Within hybrid DFT (HSE06), Ag at an interstitial site in quartz (silica) (space group P3_221, #154) (charge +2, spin 1/2, about C2 symmetry, nucleus: O with 2 Si at 1.57 to 1.63 Å, 4.16 Å from the atom with the most spin, mean of 2 alike) is found to have a principal ¹⁷O hyperfine value (smallest in size) of 0.80 MHz, a principal ¹⁷O hyperfine value (middle in size) of 1.08 MHz, a principal ¹⁷O hyperfine value (largest in size) of -3.94 MHz and a core-polarization part of the isotropic ¹⁷O hyperfine coupling of 1.34 MHz.
Within rev-vdW-DF2, W in place of one Rh atom 1.8 Å below the Rh(100) surface is found to have a height of W above the clean surface's top atoms of -1.75 Å, a displacement of W from the lattice site of 0.07 Å, a distance from W to the nearest Rh of 2.60 Å, a Bader charge of W of 1.12 e and a largest displacement of a host atom of 0.02 Å.
the adsorbed Ta(NH2)(HF)F2 species on the N-terminated (10-11) facet of ε-phase TaN was studied in RPBE//rev-vdW-DF2 (remark: the same calculation in rev-vdW-DF2 missed its lab check; some starts fell apart, so it may be short-lived), where its formation energy (against Ta(s), HF(g), NH3(g) and H2(g)) equals -3.86 eV.
the surface reaction CH3Br* → CH3* + Br* on the Al-terminated γ-TiAl(110) surface was studied in optB88-vdW//rev-vdW-DF2 (remark: the same calculation in rev-vdW-DF2 missed its lab check), where its activation barrier from the adsorbed reactant equals 0.65 eV and its energy of the transition state relative to the gas-phase reactant equals 0.24 eV.
Within transition-state theory with Eckart tunneling on PBE0-D3(BJ)//ωB97X-D3(BJ), the gas-phase protolysis Mo(CH2CHCH2)Cp(CO)2 + N2H4 → Mo(CH2CHCH2)(NH2NH)(CO)2 + CpH (remark: the same calculation in ωB97M-V missed its lab check on rates) is found to have a log10 of the rate constant in cm³ molecule⁻¹ s⁻¹ (100 °C, high-pressure limit) of -33.5, a log10 of the rate constant in cm³ molecule⁻¹ s⁻¹ (200 °C, high-pressure limit) of -29.5, a log10 of the rate constant in cm³ molecule⁻¹ s⁻¹ (300 °C, high-pressure limit) of -26.9 and a log10 of the rate constant in cm³ molecule⁻¹ s⁻¹ (400 °C, high-pressure limit) of -25.0.
Within DFT (r2SCAN), a Ga atom (bonded to 4 O; 3.25 Å from the defect) at interstitial H (charge -1; as H on metal; nearest metals In at 1.8 Å, In at 2.3 Å, Ga at 3.2 Å, Zn at 3.5 Å and Ga at 3.5 Å) in a-InGaZnO4 at a low density of 5.53 g/cm³ (remark: such values missed their lab check; a learned potential made the glass; usually not the lowest form at this charge) is found to have a quadrupole coupling C_Q of ⁷¹Ga of -12.3 MHz and a field-gradient asymmetry η of 0.52.
Si-Si scission by F⁻(aq) (Si model cluster: SiH(OH)2-SiH3) (3 extra explicit H2O, [etchant] = 1 M, associative alternative to the lowest pathway found) was studied in LC-ωPBE-D3(BJ)/SMD//B3LYP-D4 (remark: this method missed its lab check), where its Gibbs energy barrier at 25 °C (largest rise from the reactants or any minimum reached first) equals 66.8 kJ/mol.
an isolated Ta adatom on Cu(110) was studied in r2SCAN+rVV10 (remark: this method missed its lab check on barriers; the adatom is metastable, as it's lower once it enters or rearranges the surface), where its hopping diffusion barrier in the easiest direction equals 0.123 eV, its hopping diffusion barrier in the second easiest direction equals 2.238 eV and its barrier for exchange with a surface atom equals 0.123 eV.
Within LAK on r2SCAN geometries, an O atom (bonded to 3 In; 3.40 Å from the defect) at an O vacancy holding one H (charge -1; as H on metal; the missing O was bonded to 3 In; nearest metals In at 1.9 Å, In at 2.0 Å, In at 2.4 Å, In at 2.7 Å and Zn at 4.0 Å) in a-In-Zn-O (cation ratio In:Zn = 5:1) (remark: such values missed their lab check; a learned potential made the glass; the structure isn't a minimum in HSE06; it may ionize in a larger cell; metals trap two of the electrons, and in HSE06 such forms are almost never as stable as charge +1) is found to have a quadrupole coupling C_Q of ¹⁷O of 5.67 MHz.
Within CCSD(T)//PBE0-D3(BJ), the gas-phase reaction IrCl(PF3)2 + NH3 → Ir(NH2)(PF3)2 + HCl (remark: not checked against measurements) is found to have a reaction enthalpy at 298 K of 52.5 kJ/mol.
Within RPBE//rev-vdW-DF2, CHC(CH)N adsorbed on the Si-terminated CoSi2(111) surface (remark: the same calculation in rev-vdW-DF2 missed its lab check) is found to have a formation energy (against CH4(g), NH3(g) and H2(g)) of 5.72 eV.
Within DFT (r2SCAN), a Zr interstitial in baddeleyite (zirconium dioxide) (charge-state-specific ground-state geometry) (remark: not checked against measurements) is found to have a transition level above valence band (+3/+2) of 2.85 eV, a pressure coefficient of the transition level's height above the valence band (+3/+2) of -18 meV/GPa and a pressure coefficient of the transition level's depth below the conduction band (+3/+2) of 18 meV/GPa.
Within r2SCAN+rVV10, SiH2Cl2/Ni(111), clean surface (coverage 1.20 per nm², reacted: split into SiHCl (on Ni), H (on Ni) and Cl (on Ni), 1 Si-H and 1 Si-Cl bonds opened) is found to have a nonlocal dispersion term of the adsorption energy of -0.48 eV.
Within r2SCAN+rVV10, a surface Mo atom (bonded to 10 Mo, and to O of the adsorbate; 0.1 Å above the adsorbate-free surface's top heavy atom; one of 2 alike) beside intact adsorbed acetylacetone (enol) on clean Mo(110) (surface concentration Γ = 0.89 nm⁻²) is found to have a shortest bond length Mo-Mo of 2.69 Å, a longest bond length Mo-Mo of 3.22 Å and a bond length Mo-O (to the adsorbate) of 2.22 Å.
A Ga dopant on a Ti site in rutile titanium dioxide (charge 0, spin 1/2, about C1 symmetry, nucleus: Ti with 6 O at 1.84 to 2.14 Å, 2.14 Å from the atom with the most spin) was studied in hybrid DFT (HSE06), where its isotropic ⁴⁷Ti hyperfine coupling a equals 2.82 MHz, its axial ⁴⁷Ti hyperfine coupling b (A∥ = a + 2b) equals -0.17 MHz, its quadrupole coupling eQVzz/h of ⁴⁷Ti equals -15.9 MHz, its field-gradient asymmetry η equals 0.34, its net spin on the atom (in its Voronoi cell) equals -0.020 electrons and its net s spin on the atom (in its PAW sphere) equals -0.001 electrons.
SiH(CH3)3 adsorbed on Ru(0001) with an Si precoverage of 11.8 nm⁻² (surface cell area 1.02 nm²) was studied in rev-vdW-DF2 (remark: the surface itself rearranges; the layer rearranges into a lower form than its reference), where its net Bader charge on the adsorbate equals 0.00 e, its work function change on adsorption equals -0.51 eV and its highest harmonic wavenumber of the adsorbate equals 3015 cm-1.
gaseous Sn(OH)⁻ (triplet, anion of: hydroxotin) was studied in ωB97X-D3(BJ), where its Sn-O distance equals 2.086 Å.
Within DFT (r2SCAN), near-interfacial oxygen vacancy in the Al2O3/GaN(0001) system (a-Al2O3/GaN(000-1) N-face, interface 2, 3.2 Å into the a-Al2O3, site bonded to 3 Al) (remark: one site in one model; one charge is only metastable; the glass itself may hold the carrier; the same calculation in HSE06 missed its lab check) is found to have a transition level above valence band of GaN (+1/0) of 2.61 eV.
Within hybrid DFT (HSE06), Cd on In's site in bixbyite In2O3 (space group Ia-3) (in its lowest form at each charge) (remark: not checked against measurements) is found to have a lowest principal value of the elastic dipole (positive if it expands the crystal) (charge -1, Fermi level at the valence band top) of 3.7 eV, a middle principal value of the elastic dipole (positive if it expands the crystal) (charge -1, Fermi level at the valence band top) of 4.9 eV and a highest principal value of the elastic dipole (positive if it expands the crystal) (charge -1, Fermi level at the valence band top) of 5.2 eV.
Within HSE06 ΔSCF on r2SCAN+rVV10 geometries, a C atom (bonded to 3 H and N; one of 2 alike) of intact adsorbed 1,3-dimethylimidazol-2-ylidene on OH-terminated amorphous Al2O3 (7.2 OH nm⁻²) (surface concentration Γ = 0.90 nm⁻²) (remark: not checked against measurements; one small patch, and a learned potential made the glass; the surface is metastable, as it has a lower form) is found to have a core-level C 1s binding-energy shift (relative to C bonded to 3 H and N in gaseous IMe) of 0.02 eV.
the gas-phase dissociative electron attachment e⁻ + TiCl3(OtBu) → TiCl3⁻ + OtBu was studied in PBE0-D3(BJ)//ωB97X-D3(BJ) (remark: not checked against measurements), where its thermochemical threshold energy at 0 K equals 2.06 eV.
zb-AlN:Sb with Sb on 25% of cation sites (stress-free, Al36Sb12N48 SQS supercell, one configuration) was studied in r2SCAN+rVV10 (remark: not checked against measurements), where its lattice constant a equals 4.559 Å.
Within LC-ωPBE-D3(BJ)/SMD//B3LYP-D4, the cleavage of the Si–O bond by aqueous NH2O⁻ in the Si(OH)3-OSiH3 cluster model of SiO2 (3 added explicit waters, c(etchant) = 1 mol/L, along the associative path) (remark: this method missed its lab check) is found to have a Gibbs energy of the reactant complex relative to the separated reactants (25 °C) of -30.0 kJ/mol, a Gibbs energy of the first transition state relative to the separated reactants (Si-O forms, 25 °C) of 15.0 kJ/mol, a Gibbs energy of the intermediate relative to the separated reactants (adduct, 25 °C) of 2.7 kJ/mol, a Gibbs energy of the second transition state relative to the separated reactants (Si-O breaks, 25 °C) of 32.8 kJ/mol and a Gibbs energy of the product complex relative to the separated reactants (25 °C) of -5.9 kJ/mol.
Within hybrid DFT (HSE06), a Si dangling bond (backed by two O and one Si) near the interface of SiO2 on Si(110) (1.4 Å into the amorphous SiO2 from interface 1) (remark: one site in one model; this method missed its lab check) is found to have an isotropic Si-29 hyperfine coupling of the atom with the most spin (charge state 0) of -731.0 MHz.